{"formula": "HfFePtAl", "sg": "F-43m", "case": "Hf_Al (q = 0) center, 32-atom simulation cell", "xc": "r2SCAN meta-GGA", "mean outward displacement of first-shell atoms from the defect site [Å]": 0.006, "maximum host-atom displacement Δr_max [Å]": 0.046}
{"formula": "neptunium tribromide (NpBr3)", "sg": "P63/m", "xc": "HSE06 hybrid DFT", "largest local magnetic moment (spin contribution) [μ_B]": 3.815}
{"formula": "(11-20) LaPtPdIn surface", "sg": "P-6m2", "case": "6.9 Å thick film", "xc": "r2SCAN meta-GGA", "DOS near EF (about ±0.2 eV) [states/eV per atom]": 0.535}
{"formula": "SrAg2Al5", "sg": "Immm", "case": "Cd_Ag center, substitution level 1/8", "xc": "r2SCAN+SOC", "substitutional energy [eV]": 0.62}
{"formula": "ordered In0.8Ga0.2As0.4Sb0.6", "sg": "I-4m2", "xc": "DFT (PBEsol)", "ΔEf [eV per atom]": -0.10}
{"formula": "HfTiO4", "sg": "Pnc2", "case": "neutral Ti-on-Hf antisite, 24-atom cell", "xc": "vdW-DF", "calculated largest eigenvalue gap in the neighborhood of the Fermi level [eV]": 2.870, "calculated ε(lowest unoccupied) − ε(highest occupied) [eV]": 2.870, "measured": "HfTiO4 (orthorhombic, Pbcn): optical gap = 3.42 eV (film, annealed, indirect allowed transition, XPS Hf:Ti 0.38:0.62, optical absorption)"}
{"formula": "YIrSi3", "sg": "I4mm", "xc": "r2SCAN meta-GGA", "a-axis length [Å]": 4.174, "cell length c [Å]": 9.784, "density [g/cm3]": 7.118, "mean nearest-neighbour distance [Å]": 2.485, "min. internuclear distance [Å]": 2.324}
{"formula": "(10-10) Cs2CaCdI6 surface", "sg": "P-3m1", "case": "21.4 Å thick film", "xc": "TASK", "VBM depth below vacuum [eV]": 5.87}
{"formula": "ordered W0.75Mo0.25Se0.25Te1.75", "sg": "P3m1", "case": "Se_W (q = 0) center (site 1 of 3), 36-atom supercell, elemental reference states", "xc": "r2SCAN+rVV10", "formation energy E_f [eV]": 3.00}
{"formula": "Zr5Ge4", "sg": "P63/mcm", "case": "Ti_Zr center (7-fold site), substitution level 1/20", "xc": "r2SCAN meta-GGA", "a-axis length [Å]": 8.299, "cell length c [Å]": 5.708, "⟨dNN⟩ (dopant site, 7-fold coordination) [Å]": 2.797, "relative change in mean atomic volume [%]": -0.807}
{"formula": "cadmium iodide (CdI2)", "sg": "P-3m1", "case": "nanosheet, 2-layer slab", "xc": "rVV10", "electron affinity [eV]": 4.26}
{"formula": "Ni2In3", "sg": "P-3m1", "case": "Pt_Ni center, substitution level 1/12", "xc": "DFT (PBEsol)", "DOS near EF (about ±0.4 eV) [states/eV per atom]": 0.341}
{"formula": "(11-20) CaVB4 surface", "sg": "P6/mmm", "case": "9.1 Å thick film", "xc": "DFT (PBEsol)", "DOS near EF (about ±0.2 eV) [states/eV per atom]": 0.349}
{"formula": "(100) Nb7Ru surface", "sg": "I4/mmm", "case": "11.4 Å thick film", "xc": "HSE12s", "calculated Eg [eV]": 0.00}
{"formula": "MoTiTe4", "sg": "P-6m2", "case": "Li_i (q = 0) center, 24-atom supercell, elemental reference states", "xc": "r2SCAN+rVV10", "formation energy E_f [eV]": -1.25}
{"formula": "(010) TiTaMo4 surface", "sg": "Cmmm", "case": "9.5 Å thick film", "xc": "HSE06 hybrid DFT", "calculated Eg [eV]": 0.00}
{"formula": "ordered LiMg1.5Cd0.5ScTe4", "sg": "C2", "xc": "r2SCAN meta-GGA", "average electron effective mass [m_0]": 0.65}
{"formula": "(001) Mg5Rh6Cu surface", "sg": "Immm", "case": "19.4 Å thick film", "xc": "HSE06 hybrid DFT", "electron work function [eV]": 4.27}
{"formula": "W3Si5C8", "sg": "Pm", "case": "P_C center (site 7 of 8), substitution level 1/16", "xc": "HSE06 hybrid DFT", "remark": "doubtful: the cell isn't fully relaxed", "DOS near EF (about ±0.4 eV) [states/eV per atom]": 0.204}
{"formula": "TaNb3C2N2", "sg": "P-6m2", "case": "(11-20) surface, 4.5 Å film", "xc": "HSE06 hybrid DFT", "calculated Eg [eV]": 0.00}
{"formula": "MoRuAl4", "sg": "Cmmm", "xc": "r2SCAN meta-GGA", "a-axis length [Å]": 4.514, "cell length b [Å]": 8.492, "cell length c [Å]": 4.523}
{"formula": "La5Pd2Au", "sg": "I4/mcm", "case": "Vac_La (q = 0) center (12-fold site), 32-atom simulation cell", "xc": "HSE12s", "DOS near EF (about ±0.4 eV) [states/eV per atom]": 0.959}
{"formula": "HfZr3N2", "sg": "Cmmm", "case": "Sn substituting for Hf, 1 in 4", "xc": "r2SCAN+SOC", "substitutional energy [eV]": 3.01}
{"formula": "Nb4Mo8IrRh3", "sg": "Cm", "xc": "r2SCAN+SOC", "remark": "doubtful: it includes the strain energy of another functional's geometry", "ΔEf [eV per atom]": -0.14}